Computed values

When an In atom (neighbours O at 2.09, 2.16, 2.18, 2.35 and 2.39 Å; nearest metal In at 3.15 Å; 2.32 Å from the defect) at an O vacancy (charge +1; the missing O was bonded to 3 In and 1 Ga; nearest metals In at 2.3 Å, Ga at 2.3 Å, In at 2.4 Å, In at 2.5 Å and In at 3.6 Å) in low-density non-crystalline InGaZnO$_{4}$ (mass density 4.75 g/cm³) is calculated with HSE06 on r2SCAN geometries (remark: a learned potential made the glass; this form is never the stable one in HSE06), the s-like net spin within the atom's PAW radius is 0.039 electrons, the p component of the local spin magnetization in the PAW sphere is 0.036 electrons and the net spin of d character in the atom's projector augmented-wave sphere is 0.010 electrons.